| Formula | Space group | Method | Result |
|---|---|---|---|
| Zn2Si | Fm-3m | r²SCAN | atomic volume 16.6 Å³ per atom |
| ZnBa2F6 | P-3m1 | WC | calculated band gap 5.75 eV |